Computed values

r²SCAN gives a free-standing 0.21 nm thick (001) film of TiSi2 (Fddd) (with a the shortest axis and c the longest, 1 atomic layer, 300 K, current along [1-10]) (remark: not checked against measurements; magnetic here, unlike the bulk, perhaps spuriously) a width-normalized ballistic conductance at ΔE_F = -0.2 eV of 2.69 G₀/nm, a width-normalized ballistic conductance at ΔE_F = -0.1 eV of 2.61 G₀/nm, a width-normalized ballistic conductance at ΔE_F = +0.1 eV of 2.66 G₀/nm and a width-normalized ballistic conductance at ΔE_F = +0.2 eV of 3.29 G₀/nm.
HSE predicts that polar orthorhombic ZrO2 containing Si on 3.12% of cation sites and uncompensated V_O on 3.12% of O sites (zero stress, single Zr31SiO62 SQS, single domain, axis 1 ∥ long axis, axis 3 ∥ P (fluorite reference)) (remark: not checked against measurements) has a piezoelectric tensor component d33 of -3.2 pm/V, a piezoelectric tensor component d31 of -3.4 pm/V, a piezoelectric tensor component d32 of -0.9 pm/V, a piezoelectric tensor component d15 of -3.3 pm/V, a piezoelectric tensor component d24 of 13.5 pm/V and an effective piezoelectric coefficient d33,f of a clamped film along c of -4.42 pm/V.
r²SCAN gives the C-H pair (interstitial C and interstitial H) in Cu (Fm-3m) (108-site supercell, 2.73 Å apart, sharing 2 host neighbours, C beside 6 Cu, H beside 6 Cu) (remark: not checked against measurements) an E_b (positive if bound) of -0.048 eV.
r2SCAN on r2SCAN+rVV10 geometries predicts that intact adsorbed SiBr4 on amorphous Al2O3 with 7.2 OH groups/nm² (adsorbed at a surface density of 0.90 × 10¹⁴ per cm²) (remark: one small patch, and a learned potential made the glass; the surface is metastable, as it has a lower form; at best metastable, as a reacted form is lower) has a vacuum level with the adsorbate relative to that of the adsorbate-free surface of 1.02 eV.
HSE06 on r2SCAN geometries gives an In atom (bonded to 5 O; 3.93 Å from the defect) at an O vacancy holding two H (charge 0; as two H on metals; the missing O was bonded to 3 In; nearest metals In at 2.0 Å, In at 2.4 Å, In at 2.5 Å, In at 2.6 Å and In at 3.1 Å) in amorphous In-Ga-Zn oxide (In:Ga:Zn = 5:1:6) (remark: such values missed their lab check, which had only other elements; a learned potential made the glass; includes a lasting rearrangement of the glass) a ¹¹⁵In nuclear quadrupole coupling constant (C_Q) of -86 MHz.
HSE06 ΔSCF on r2SCAN geometries gives a N dopant on an O site in ordered Hf0.5Zr0.5O2 (Pc) (polar orthorhombic phase, Hf and Zr in alternate (001) planes, charge +1, on the O site with 2 Hf at 2.04 to 2.13 Å and 1 Zr at 2.17 Å, atom: Hf with 6 O at 2.03 to 2.18 Å and 1 N at 2.20 Å, 2.2 Å from the defect) (remark: such values missed their lab check, which had only other elements; the frozen core may make Hf's shifts 10 to 20% too large) a change in hafnium 4f binding energy from its perfect-crystal value of -0.15 eV.
r²SCAN predicts that the N interstitial in RhSi (rhodium monosilicide) (Pnma) (lowest-energy site, N coordinated by 3 Si and 1 Rh, relative to gas-phase N2) (remark: not checked against measurements) has an energy of solution ΔE_sol (ZPE not included) of 2.06 eV and a dissolution energy including zero-point vibrational energy of 2.10 eV.
r2SCAN+rVV10 predicts that polar orthorhombic (Pca21) HfO2 with Ba on 3.12% of the cation sites and compensating vacancies on 1.56% of the O sites ((111) film at 0% biaxial strain, one quasi-random Hf31BaO63 cell, uniform polarization reversal through the tetragonal structure) (remark: this method missed its lab check; the tetragonal structure is distorted; real films switch at far lower fields) has an ideal coercive field from the steepest point of the switching energy profile, forward of 19.5 MV/cm and an intrinsic coercive field from the maximum slope of the switching path, backward of 7.8 MV/cm.